DFT results

crystal; space group; case; theory; remark; density of states within about 0.4 eV of the Fermi energy [states/eV per atom]
Sn₂Ti₂Sc₂O; I4/mmm; oxygen-site chlorine, site fraction 1/5; vdW-DF-C09; -; 0.850
NbMo2Se4Te2; -; Cr substituting for Mo (next to 6 Se) in a sheet, 1 in 6; r2SCAN; doubtful: the cells may differ in a second way, such as a distortion that only some of them made, so their differences needn't come from the stated change; 0.489